Simulation summary

Compound  Space group  System  Theory  Remark  Result
tetragonal Ga₃AgAs₂Te₂  P4̄m2  -  DFT (LDA)  -  formation energy -0.22 eV per atom
tetragonal Al₂Co₂Ti  I4/mmm  -  DFT-HSE06  doubtful: it relaxed to a cell whose proportions differ from the given one's by over 8%  net magnetic moment 0.68 μB per atom
rhombohedral InB₄P₅  R3m  -  DFT-HSE06  -  formation energy -0.23 eV per atom
orthorhombic Pb₂AcNaSe₂S₂  Imm2  -  DFT-r2SCAN  -  volume 28.4 Å³ per atom
rhombohedral Al₂In₃P₂Sb₃  R3m  (0001) plane strained biaxially by -3%  SevenNet-0 (machine-learned potential)  -  energy relative to the unstrained cell 13.82 meV/atom; mean in-plane stress, positive in tension -2.598 GPa
monoclinic Ga₄In₂AsP₃Sb₂  C2  lattice parameters set to In₂Al₄AsP₃Sb₂ values  DFT-r2SCAN  -  mean distance to the nearest neighbour 2.481 Å; mean distance from the Ga site to its 4 nearest neighbours 2.483 Å
orthorhombic molybdenum monophosphide  Cmcm  -  DFT-r2SCAN  -  density of states within about 0.2 eV of the Fermi level 0.573 states/eV per atom; mean Fermi velocity 5.323 10⁵ m/s
rhombohedral AuK₂Cs₃Sb₂  R3̄m  (0001) plane strained biaxially by -1.2%  DFT-r2SCAN  -  computed band gap 1.59 eV
trigonal ordered In₀.₇₅Al₀.₂₅As  P3m1  -  DFT (LDA)  -  volume 26.2 Å³ per atom
cubic Ag₃CrS₄  P4̄3m  lattice parameters set to CrAg₃Se₄ values  DFT-PBEsol  without LO-TO splitting  highest zone-center phonon frequency 383 cm⁻¹
orthorhombic Al₂In₂NP₃  Pmm2  ε_[010] = -1.5%, uniaxial  PET-OMAD-S (machine-learned potential)  without LO-TO splitting  highest zone-center phonon frequency 634 cm⁻¹
tetragonal Cd₂RuSc₂  I4/mmm  -  PET-OMat-S (machine-learned potential)  -  bulk modulus 70 GPa